Simulation summary

compound  space group  case  functional  remark  result
(10$\bar{1}$0)-oriented ScS surface  P6$_3$/mmc  12.3 Å thick layer  DFT-LDA  doubtful: it includes the strain energy of another functional's geometry  specific surface energy 1.15 J/m²
ordered Mg$_{0.4}$Zn$_{0.6}$S  Imm2  -  DFT (r2SCAN)  -  mean atomic volume 20.8 Å³ per atom